formula & symmetry & case & theory & result & lab value \\
\hline
Ag$_{2}$Cu$_{3}$NiAl$_{2}$ & R3m, rhombohedral & at 3 GPa & PBE & unit-cell parameter a 4.242 angstrom; c-axis length 20.87 angstrom; theoretical density 7.951 g/cc; mean nearest-neighbor separation 2.509 angstrom; avg. 1NN shell distance (Al site) 2.681 angstrom & - \\
Sn & Imma, orthorhombic & -3% biaxial strain in the (001) plane & PBEsol & unit-cell parameter a 5.493 angstrom; b-axis length 5.771 angstrom; c-axis length 3.235 angstrom; theoretical density 7.691 g/cc; mean nearest-neighbor separation 2.922 angstrom; min. Sn–1NN distance 2.922 angstrom & unstrained Sn (I41/amd): density = 7.287 g/cm³ (298 K) \\